Simulation summary

* tetragonal MnRh₁₂Ir₃ [P4/mmm], 193Ir Mössbauer spectrum: r2SCAN meta-GGA site-averaged isomer shift δ_IS (rel. to Ir metal) 0.70 mm/s
* orthorhombic ScRu₃Ga₂ [Cmmm]: r2SCAN meta-GGA number of electrons in occupied 3d states per Sc atom 1.8, centre of gravity of the occupied Sc 3d states with respect to the Fermi energy -2.25 eV, number of electrons in occupied 4d states per Ru atom 7.4, centre of gravity of the occupied Ru 4d states with respect to the Fermi energy -2.06 eV, number of electrons in occupied 4s states per Ga atom 1.0, centre of gravity of the occupied Ga 4s states with respect to the Fermi energy -7.16 eV
* tetragonal AcBeAlO₄ [I4̄]: r2SCAN meta-GGA computed smallest valence-to-conduction band separation at the same k-point 4.70 eV, computed energy gap including spin-orbit interaction 4.56 eV
* Mg5In4 [P63/mcm]: r2SCAN meta-GGA resistivity × MFP, worst axis 12.2 ×10⁻¹⁶ Ω m²